DFT results

SiO2 (amorphous, dried, strained and exposed Si, free OH: 1.4/nm²), O atom (in C7H5CoO2; bonded to C; accepting an H bond from O) of reacted CoCp(CO)2 (inserted into a surface Si-O bond), coverage 0.69 per nm²; PBEsol ΔSCF on r²SCAN+rVV10 geometries (remark: its lab check passed, but had no case like this; one small patch, and a learned potential made the glass; the surface is metastable, as it has a lower form; other products may be lower); O 1s binding energy (referenced to the vacuum level of the adsorbate-free surface, calibrated to one measured line): 539.47 eV; O 1s core-level shift with respect to the substrate line: 1.30 eV
chlorinated α-Al2O3(0001), with 5.1 terminal Cl and 5.1 bridging OH per nm²; PBEsol ΔSCF on r²SCAN+rVV10 geometries (remark: its lab check passed, but had no case like this); O 1s core ionization energy at an interior site around 6 Å deep (from the vacuum level, calibrated to one experimental peak): 538.04 eV
bare anatase TiO2(101), O atom (bonded to C, and to Ti of the surface) of intact adsorbed HCOOH, coverage 0.86 per nm²; r²SCAN ΔSCF on r²SCAN+rVV10 geometries; O 1s binding energy (referenced to the vacuum level of the adsorbate-free surface, calibrated to one measured line): 538.29 eV; O 1s core-level shift with respect to the substrate line: 2.71 eV; O 1s core-level shift excluding final-state screening, relative to the same line of the substrate: 0.76 eV; core-hole screening contribution to the O 1s BE shift relative to the substrate signal: 1.95 eV
pristine surface of amorphous InGaZnO4, O atom (bonded to C; one of 5 alike) of intact adsorbed Mo(CO)6, coverage 0.86 per nm²; r²SCAN ΔSCF on r²SCAN+rVV10 geometries (remark: its lab check passed, but had no case like this; one small patch, and a learned potential made the glass); O 1s binding energy (referenced to the vacuum level of the adsorbate-free surface, calibrated to one measured line): 539.66 eV; O 1s core-level shift with respect to the substrate line: 3.62 eV; O 1s core-level shift excluding final-state screening, relative to the same line of the substrate: 2.82 eV; core-hole screening contribution to the O 1s BE shift relative to the substrate signal: 0.80 eV
hydroxylated monoclinic HfO2(-111) surface (2.3 terminal OH/nm², 2.3 bridging OH/nm²), surface O atom (bonded to H and Hf, and to Ru of the adsorbate; accepting an H bond from O; 0.1 Å above the adsorbate-free surface's top heavy atom) beside the adsorbed product of the step Ru(chd)(CO)3 → Ru(chd)(CO)2* + CO (chd = 1,3-cyclohexadiene), coverage 0.76 per nm²; PBEsol ΔSCF on r²SCAN+rVV10 geometries (remark: its lab check passed, but had no case like this; the product may have lower forms); O 1s binding energy (referenced to the vacuum level of the adsorbate-free surface, calibrated to one measured line): 536.39 eV; O 1s core-level shift with respect to the substrate line: 1.04 eV